Computed values

With r²SCAN, we obtain for Sr6Li23 [Fm-3m] a mean Bader effective charge QB of Li of 0.83 e and a mean Bader effective charge QB of Sr of 0.93 e.
With r²SCAN, we obtain for InSrLiO3 [P21/m] a mean Bader effective charge QB of Li of 0.86 e, a mean Bader effective charge QB of Sr of 1.60 e, a mean Bader effective charge QB of In of 1.85 e and a mean Bader effective charge QB of O of -1.44 e.
Calculations on PuCe3Rb4Se8 [R-3m] with r²SCAN+rVV10 yield a mean Bader effective charge QB of Rb of 0.79 e, a mean Bader effective charge QB of Ce of 1.82 e, a mean Bader effective charge QB of Pu of 1.76 e and a mean Bader effective charge QB of Se of -1.30 e.
Calculations on MnP-type ZrTe with r²SCAN yield a mean Bader effective charge QB of Zr of 1.22 e and a mean Bader effective charge QB of Te of -1.22 e.
With r²SCAN+rVV10, we obtain for Cs4PaO4 [C2/m] a mean Bader effective charge QB of Cs of 0.65 e, a mean Bader effective charge QB of Pa of 2.84 e and a mean Bader effective charge QB of O of -1.32 e.
With r²SCAN, we obtain for In6AgCa [Cmmm] a mean Bader effective charge QB of Ca of 1.31 e, a mean Bader effective charge QB of Ag of -0.40 e and a mean Bader effective charge QB of In of -0.15 e.
With r²SCAN, we obtain for Cu3Pr3Sb4 [I-43d] a mean Bader effective charge QB of Pr of 1.56 e, a mean Bader effective charge QB of Cu of -0.38 e and a mean Bader effective charge QB of Sb of -0.88 e.
Calculations on Bi3Ca2 [Immm] with r²SCAN+rVV10 yield a mean Bader effective charge QB of Ca of 1.39 e and a mean Bader effective charge QB of Bi of -0.93 e.
With r²SCAN, we obtain for Ba3Ni2Al2 [Pbcm] a mean Bader effective charge QB of Ba of 0.96 e, a mean Bader effective charge QB of Ni of -1.33 e and a mean Bader effective charge QB of Al of -0.11 e.
Calculations on Cr3CsO8 [Pnma] with r²SCAN+U yield a mean Bader effective charge QB of Cs of 0.93 e, a mean Bader effective charge QB of Cr of 2.14 e and a mean Bader effective charge QB of O of -0.92 e.
Calculations on IrMg2Ca [Pnma] with r²SCAN yield a mean Bader effective charge QB of Ca of 1.30 e, a mean Bader effective charge QB of Mg of 1.34 e and a mean Bader effective charge QB of Ir of -3.97 e.
Calculations on Ni2Te [P-3m1] with r²SCAN+rVV10 yield a mean Bader effective charge QB of Ni of 0.00 e and a mean Bader effective charge QB of Te of 0.00 e.
With r²SCAN, we obtain for La4GeSiN [Cmcm] a mean Bader effective charge QB of La of 1.46 e, a mean Bader effective charge QB of Ge of -2.01 e, a mean Bader effective charge QB of Si of -2.03 e and a mean Bader effective charge QB of N of -1.79 e.
Calculations on Al11W4 [P-1] with r²SCAN yield a mean Bader effective charge QB of W of -3.72 e and a mean Bader effective charge QB of Al of 1.35 e.
Calculations on GeOF2 [C2/m] with r²SCAN+rVV10 yield a mean Bader effective charge QB of Ge of 2.62 e, a mean Bader effective charge QB of O of -1.20 e and a mean Bader effective charge QB of F of -0.71 e.
With r²SCAN+U, we obtain for CrV(PO4)2F2 [P-1] a mean Bader effective charge QB of Cr of 2.05 e, a mean Bader effective charge QB of V of 2.52 e, a mean Bader effective charge QB of P of 3.90 e, a mean Bader effective charge QB of O of -1.38 e and a mean Bader effective charge QB of F of -0.66 e.
Calculations on Tl5S2Br [I4/mcm] with r²SCAN+rVV10 yield a mean Bader effective charge QB of Tl of 0.53 e, a mean Bader effective charge QB of S of -0.99 e and a mean Bader effective charge QB of Br of -0.67 e.
With r²SCAN, we obtain for NiVCaP2 [I-4m2] a mean Bader effective charge QB of Ca of 1.46 e, a mean Bader effective charge QB of V of 1.12 e, a mean Bader effective charge QB of Ni of -0.07 e and a mean Bader effective charge QB of P of -1.25 e.
With r²SCAN, we obtain for TaLi3O4 [C2/m] a mean Bader effective charge QB of Li of 0.90 e, a mean Bader effective charge QB of Ta of 2.95 e and a mean Bader effective charge QB of O of -1.41 e.
With r²SCAN, we obtain for NaBeCrSe3 [Cmcm] a mean Bader effective charge QB of Na of 0.88 e, a mean Bader effective charge QB of Be of 1.63 e, a mean Bader effective charge QB of Cr of 1.29 e and a mean Bader effective charge QB of Se of -1.27 e.
With r²SCAN, we obtain for Pd5MnS [P4/mmm] a mean Bader effective charge QB of Mn of 0.98 e, a mean Bader effective charge QB of Pd of -0.12 e and a mean Bader effective charge QB of S of -0.38 e.
Calculations on BaNaB9O15 [R3c] with r²SCAN yield a mean Bader effective charge QB of Na of 0.90 e, a mean Bader effective charge QB of Ba of 1.74 e, a mean Bader effective charge QB of B of 2.43 e and a mean Bader effective charge QB of O of -1.64 e.
Calculations on Zn7NiLa2 [P-4m2] with r²SCAN yield a mean Bader effective charge QB of La of 1.49 e, a mean Bader effective charge QB of Ni of -0.56 e and a mean Bader effective charge QB of Zn of -0.35 e.
Calculations on Ba4AsSBr2 [P2/m] with r²SCAN+rVV10 yield a mean Bader effective charge QB of Ba of 1.32 e, a mean Bader effective charge QB of As of -1.91 e, a mean Bader effective charge QB of S of -1.54 e and a mean Bader effective charge QB of Br of -0.91 e.
With r²SCAN+rVV10, we obtain for RhCs3I6 [C2/m] a mean Bader effective charge QB of Cs of 0.82 e, a mean Bader effective charge QB of Rh of 0.38 e and a mean Bader effective charge QB of I of -0.47 e.
Calculations on Hf4ZnGeC2 [P-6m2] with r²SCAN yield a mean Bader effective charge QB of Hf of 1.68 e, a mean Bader effective charge QB of Zn of -1.07 e, a mean Bader effective charge QB of Ge of -1.16 e and a mean Bader effective charge QB of C of -2.25 e.
With r²SCAN+rVV10, we obtain for Rb2SbCl3F2 [P-1] a mean Bader effective charge QB of Rb of 0.88 e, a mean Bader effective charge QB of Sb of 1.94 e, a mean Bader effective charge QB of Cl of -0.72 e and a mean Bader effective charge QB of F of -0.77 e.
Calculations on Cu4Nd3Ge4 [Immm] with r²SCAN yield a mean Bader effective charge QB of Nd of 1.50 e, a mean Bader effective charge QB of Cu of -0.21 e and a mean Bader effective charge QB of Ge of -0.91 e.
Calculations on TiBi2O5 [Cmc21] with r²SCAN yield a mean Bader effective charge QB of Bi of 1.97 e, a mean Bader effective charge QB of Ti of 2.23 e and a mean Bader effective charge QB of O of -1.23 e.
Calculations on In3ZrSe6 [P21/m] with r²SCAN+rVV10 yield a mean Bader effective charge QB of In of 1.01 e, a mean Bader effective charge QB of Zr of 2.00 e and a mean Bader effective charge QB of Se of -0.84 e.
Calculations on SnPdNiMg [F-43m] with r²SCAN yield a mean Bader effective charge QB of Mg of 1.61 e, a mean Bader effective charge QB of Ni of -0.60 e, a mean Bader effective charge QB of Pd of -1.12 e and a mean Bader effective charge QB of Sn of 0.11 e.
Calculations on Rb2MnGeBr6 [Fm-3m] with r²SCAN+U+rVV10 yield a mean Bader effective charge QB of Rb of 0.88 e, a mean Bader effective charge QB of Mn of 1.35 e, a mean Bader effective charge QB of Ge of 1.04 e and a mean Bader effective charge QB of Br of -0.69 e.